DFT results

When Fd-3m Ge(110) on Pnma LaGaO3(100) is calculated with r2SCAN+rVV10 with HSE06 band edges, the valence offset (film less substrate) is 4.71 eV and the conduction offset (film less substrate) is -0.122 eV. When Fm-3m BaS(100) on F-43m InAs(110), fit 2 is calculated with r2SCAN+rVV10 with HSE06 band edges, the valence offset (film less substrate) is -1.55 eV and the conduction offset (film less substrate) is 1.23 eV. When C2/c SnNb2O6(001) on Pmc21 ScAlN2(100) [wurtzite (11-20)] is calculated with r2SCAN+rVV10 with HSE06 band edges, the valence offset (film less substrate) is 0.845 eV and the conduction offset (film less substrate) is -0.884 eV. We ran r2SCAN+rVV10 with HSE06 band edges on the cubic CsH(100)/hexagonal BN(0001) heterojunction and found that its valence offset (film less substrate) is 3.02 eV and its conduction offset (film less substrate) is 0.728 eV. When the matlockite-type PbBrF(001)/cubic GaAs(100) heterojunction, coincidence cell 2 is calculated with r2SCAN+rVV10 with HSE06 band edges, the valence offset (film less substrate) is -2.88 eV and the conduction offset (film less substrate) is -0.930 eV. When the trigonal HfS2(0001)/cubic Si(110) heterojunction is calculated with r2SCAN+rVV10 with HSE06 band edges, the valence offset (film less substrate) is -0.811 eV and the conduction offset (film less substrate) is -0.0805 eV. When C2/c Ta2O5(110) on I-42d MgGeAs2(101) is calculated with r2SCAN+rVV10 with HSE06 band edges, the valence offset (film less substrate) is -3.48 eV and the conduction offset (film less substrate) is -0.308 eV. We ran r2SCAN+rVV10 with HSE06 band edges on the orthorhombic Na3AgO2(001)/tetragonal BaSrTi2O6(110) [perovskite (100)] heterojunction and found that its valence offset (film less substrate) is 0.306 eV and its conduction offset (film less substrate) is -0.704 eV.